Calculated properties

Calculations on Sr at the Ba position (Sr_Ba) in Ba1 Ge2 Rh3 (P6/mmm) (1-in-6 replacement) with vdW-DF3-opt1 (remark: doubtful: it includes the strain energy of another functional's geometry) yield an energy of substitution of -0.20 eV.

With DFT (PBEsol), we obtain for Sn at the Mg position (Sn_Mg) in Ag1 Mg1 Sr2 (P4/mmm) (1-in-8 replacement) an energy of substitution of -1.49 eV.

With DFT (PBEsol), we obtain for As at the N position (As_N) (site 2 of 2) in In3 N1 P2 (Cm) (1-in-6 replacement) (remark: doubtful: it includes the strain energy of another functional's geometry) an energy of substitution of -0.47 eV.

Calculations on Au substituting for Ga in alpha-Ga2O3 (R-3c) (1 in 16) with r²SCAN+D3(BJ)-ATM yield an energy of substitution of 7.02 eV.

Calculations on Se at the P position (Se_P) in Hf1 P2 Sc2 (P4/mbm) (1-in-16 replacement) with r2SCAN meta-GGA yield an energy of substitution of 0.19 eV.

With HSE06 hybrid DFT, we obtain for Hg at the Zn position (Hg_Zn) in Au2 Ba3 P4 Zn2 (P-3m1) (1-in-8 replacement) (remark: doubtful: it includes the strain energy of another functional's geometry) an energy of substitution of 0.65 eV.

Calculations on Zr at the Hf position (Zr_Hf) in Al1 Hf1 In1 Ti1 (P4mm) (1-in-8 replacement) with DFT (PBEsol) yield an energy of substitution of -0.23 eV.

With DFT (PBEsol), we obtain for S at the Te position (S_Te) (next to 3 Na, 1 Sr and 2 Th) in Na2 Sr1 Te4 Th1 (P2/m) (1-in-16 replacement) an energy of substitution of -0.97 eV.

With DFT (PBEsol), we obtain for Bi at the Nb position (Bi_Nb) in Nb1 Te4 (C2/c) (1-in-6 replacement) an energy of substitution of 2.41 eV.

Calculations on Se at the Te position (Se_Te) in Al1 Te2 Zr6 (P31m) (1-in-6 replacement) with DFT (PBEsol) yield an energy of substitution of -0.48 eV.

Calculations on Ag at the Cu position (Ag_Cu) in Ba2 Cd2 Cu2 S5 (C2/m) (1-in-6 replacement) with MS-B86bl (remark: doubtful: it includes the strain energy of another functional's geometry) yield an energy of substitution of 0.06 eV.

With DFT-LDA, we obtain for Co at the C position (Co_C) in C2 N4 Si1 (Pn-3m) (1-in-16 replacement) (remark: doubtful: it includes the strain energy of another functional's geometry) an energy of substitution of 3.81 eV.